Simulation summary

## Nb8Pb [I4/mmm]
DFT-PBEsol results
lowest optical phonon frequency at Γ (imaginary shown as negative): 49.62 cm-1

## KScTe2 [R-3m]
DFT-HSE06 results
lowest optical phonon frequency at Γ (imaginary shown as negative): 92.00 cm-1

## AlCuFeRu [F-43m]
DFT-PBEsol results
lowest optical phonon frequency at Γ (imaginary shown as negative): 194.3 cm-1

## Cl6InLu [C2/c]
MACE-MPA-0+D3(BJ) (machine-learned potential) results
lowest optical phonon frequency at Γ (imaginary shown as negative): 34.71 cm-1

## Li6O6U [R-3m], +3% biaxial (0001) strain at constant perpendicular cell length
DFT-r2SCAN results
lowest optical phonon frequency at Γ (imaginary shown as negative): 88.31 cm-1
mean electronic dielectric constant ε∞: 3.008
mean long-wavelength refractive index: 1.734
birefringence Δn (ne − no): -0.076

## AlCuRh2 [P2/m]
MACE-MPA-0 (machine-learned potential) results
lowest optical phonon frequency at Γ (imaginary shown as negative): 72.46 cm-1

## AgBa2CoN [P4/mmm]
DFT-HSE06 results
lowest optical phonon frequency at Γ (imaginary shown as negative): 42.01 cm-1

## Ta2AuNiCu2In2 [P-4m2]
DFT-HSE06 results
lowest optical phonon frequency at Γ (imaginary shown as negative): 51.61 cm-1